DFT results

amorphous phase of InGaZnO₄ (270 K/ps quench), O atom (bonded to 1 In, 1 Ga and 1 Zn; 3.40 Å from the defect) at interstitial H (charge -1; as a hydroxyl; nearest metals Ga at 2.2 Å, Ga at 2.3 Å, Ga at 2.6 Å, Zn at 2.7 Å and Ga at 2.8 Å) / r²SCAN (remark: not checked against measurements; a learned potential made the glass; metals trap two of the electrons, and in HSE06 such forms are almost never as stable as charge +1; includes a lasting rearrangement of the glass; without the cell's charged background, about 0.2 eV higher per unit of positive charge; with the core hole its sign may differ) / O 1s BE shift (initial state only) vs. mean O BE of the defect-free film 0.20 eV / initial-state oxygen 1s core-electron binding energy minus that of the same atom without the defect 0.26 eV